| compound | symmetry | system | functional | remark | result |
|---|---|---|---|---|---|
| hexagonal Co | P6<sub>3</sub>/mmc, No. 194 | hydrogen atoms inserted at random interstitial positions, defect-to-lattice-site ratio 3.1:100, initial spin moments aligned parallel, no thermal displacements, directional average | PBEsol + Kubo-Greenwood | not checked against measurements; the extrapolation to zero broadening is over 20% unsure; may be somewhat high, as the method gives the perfect crystal a resistivity too; functionals differ widely on it | residual resistivity of one spin channel alone (spin parallel to the starting moments) 6.1 μΩ cm; residual resistivity of one spin channel alone (spin antiparallel to the starting moments) 7.2 μΩ cm |
| low-density amorphous InGaZnO<sub>4</sub> (5.53 g/cm³) | - | In atom (neighbours O at 2.10, 2.12, 2.14, 2.22, 2.36 and 2.46 Å; nearest metal Zn at 3.07 Å; 3.0 Å from the defect) at an O vacancy (charge +2; the missing O was bonded to 2 In and 1 Ga; nearest metals In at 2.5 Å, Ga at 3.0 Å, In at 3.0 Å, Zn at 3.1 Å and In at 3.3 Å) | LAK on r²SCAN geometries | such values missed their lab check, which had only other elements; a learned potential made the glass | quadrupole coupling C_Q of ¹¹⁵In 284 MHz; field-gradient asymmetry η 0.07 |
| tetragonal Al<sub>3</sub>Ti | I4/mmm, No. 139 | O interstitial, Al3Ti-type structure | RPBE | not checked against measurements | formation energy relative to that of O's most stable site (extreme Al-rich limit, where a native defect costs no energy) 0.54 eV; formation energy relative to that of O's most stable site (extreme Ti-rich limit, where a native defect costs no energy) 0.00 eV; formation energy relative to that of O's most stable site (chemical potentials midway between their two extremes) 0.00 eV |
| the gas-phase dissociative ionization e⁻ + ZrCl(OH)2 → ZrCl(OH)⁺ + OH + 2 e⁻ | - | - | PBE0-D3(BJ)//ωB97X-D3(BJ) | not checked against measurements | thermochemical threshold energy at 0 K 12.23 eV |
| a-In–Ga–Zn–O with cation ratio In:Ga:Zn = 2:1:1 | - | Ga atom (neighbours O at 1.81, 1.84, 1.90 and 2.30 Å; H at 1.69 Å; nearest metal Zn at 2.93 Å; 1.69 Å from the defect) at interstitial H (charge -1; as H on metal; nearest metals Ga at 1.7 Å, Ga at 1.7 Å, Ga at 2.8 Å, Ga at 3.1 Å and Zn at 3.3 Å) | DFT (r2SCAN) | such values missed their lab check; a learned potential made the glass; usually not the lowest form at this charge; the sign means little, as η is near 1 | quadrupole coupling C_Q of ⁷¹Ga -18.3 MHz; field-gradient asymmetry η 0.94 |
| single gas-phase pair of neutral Kr and Hf atoms | - | collision treated classically, repulsive wall only, lowest state found, as a function of relative translational energy | scalar-relativistic CCSD(T) | not checked against measurements | momentum-transfer cross section (at 100 eV) 5.14 Å²; momentum-transfer cross section (at 300 eV) 3.19 Å²; momentum-transfer cross section (at 1000 eV) 1.77 Å² |
| amorphous InZnO_x (In/Zn = 1/3) | - | O atom (bonded to 2 In and 2 Zn; 3.01 Å from the defect) at an O vacancy holding one H (charge +1; as H on metal; the missing O was bonded to 2 In and 2 Zn; nearest metals Zn at 1.8 Å, In at 2.2 Å, In at 2.4 Å, Zn at 2.6 Å and Zn at 3.0 Å) | HSE06 on r²SCAN geometries | such values missed their lab check; a learned potential made the glass; the sign means little, as η is near 1 | quadrupole coupling C_Q of ¹⁷O 1.59 MHz |
| gas-phase abstraction from NbI<sub>5</sub> by atomic hydrogen to form NbI<sub>4</sub> and HI | - | - | ωB97X-D3(BJ) | - | reaction entropy at 298 K and 1 bar 52.1 J/(mol K); zero-point contribution to the reaction enthalpy 12.5 kJ/mol |
| alpha-quartz SiO<sub>2</sub> | - | N on the O site | G₀W₀@r²SCAN + r²SCAN relaxation energies | the host's gap may be too narrow; not converged with the cell's size; not checked against measurements | transition level above valence band (0/-1) 4.91 eV |
| the aqueous reaction H2O + H16Si10 (SMILES [SiH2]1[SiH]2[SiH2][SiH]3[SiH2][SiH]1[SiH2][SiH]([SiH2]2)[SiH2]3) → H18OSi10 (SMILES O[SiH2][SiH]1[SiH2][SiH]2[SiH2][SiH2][SiH2][SiH]([SiH2]1)[SiH2]2) | - | undissociated molecules at 1 mol/L in pure water, no explicit solvent | LC-ωPBE-D3(BJ)/SMD//B3LYP-D4 | checked against only a few measurements | Gibbs energy of reaction at 25 °C -14.2 kJ/mol |
| a shorted capacitor of polar (Pca21) Hf0.5Zr0.5O2 (001) between Mo(110) electrodes | - | 8 cation planes thick, ordered alloy, bcc Mo strained to fit the film, abrupt single-domain model, polarization counted from cubic fluorite, with 1/6 O added for each outermost cation at its top interface, polarized toward the top interface, planes counted from the interface that the polarization points away from | r²SCAN+rVV10 | not checked against measurements | mean cation Bader charge in cation plane 7 2.66 e; mean cation Bader charge in cation plane 8 2.34 e |
| amorphous In-Ga-Zn oxide (In:Ga:Zn = 5:1:6) | - | O atom (bonded to 3 In and 1 Zn at 1.94 to 2.29 Å), defect-free, quenched sample 1 | LAK on r²SCAN geometries | such values missed their lab check; a learned potential made the glass | quadrupole coupling C_Q of ¹⁷O 2.00 MHz |